Calculated properties

- Al₆CoCu₂Ni (P3m1), neutral missing Al atom (next to 6 Al, 3 Co and 3 Cu), simulation box of 30 atoms: LDA density of states within about 0.4 eV of the Fermi level 0.317 states/eV per atom